Calculated properties

## a-InGaZnO (In:Ga:Zn = 2:1:2), O atom (bonded to 3 Zn; 2.90 Å from the defect) at interstitial H (charge -1; as a hydroxyl; nearest metals Ga at 2.4 Å, Zn at 2.4 Å, Zn at 2.6 Å, Zn at 2.7 Å and Zn at 2.9 Å)
DFT (r2SCAN) results
remark: not checked against measurements; a learned potential made the glass; metals trap two of the electrons, and in HSE06 such forms are almost never as stable as charge +1; includes a lasting rearrangement of the glass; without the cell's charged background, about 0.2 eV higher per unit of positive charge; with the core hole its sign may differ
initial-state O 1s binding-energy shift (relative to its element's mean in the defect-free film): -0.61 eV
initial-state O 1s binding-energy shift (relative to the same atom without the defect): -0.09 eV

## CH3CH2CH2CH* → CH3CH2CH2C* + H* on Co/Si-terminated CoSi(100)
harmonic transition-state theory on r2SCAN+rVV10//rev-vdW-DF2 results
remark: the same calculation in rev-vdW-DF2 missed its lab check on barriers; the slab's lower magnetic state isn't used
log10 of the forward rate constant in s⁻¹ (200 °C): 6.2
log10 of the forward rate constant in s⁻¹ (300 °C): 7.5
log10 of the forward rate constant in s⁻¹ (400 °C): 8.3
log10 of the backward rate constant in s⁻¹ (300 °C, per site at unit coverages): 8.4

## SiH2Cl2 on mono-Cl-terminated Si(100)-(2×1), both dimer atoms carrying one Cl each, 0.85 intact molecules per nm²
r2SCAN+rVV10 results
net Bader charge on the adsorbate: 0.00 e
vacuum level shift on adsorption: 0.06 eV

## rupture of the Si–O linkage of Si(OSiH3)F2-OSiH3 (a molecular model of SiO2) on attack by HF together with CH3COOH in water, extra explicit H2O: 3, etchant: 1 mol/L, preassociated, mechanism: associative
r2SCAN-D4/SMD//B3LYP-D4 results
remark: this method missed its lab check; in ωB97M-V/SMD it lies below a neighboring minimum, so is no barrier from that side
Gibbs energy of the second transition state relative to the separated reactants (Si-O breaks and H transfer, 25 °C): 36.3 kJ/mol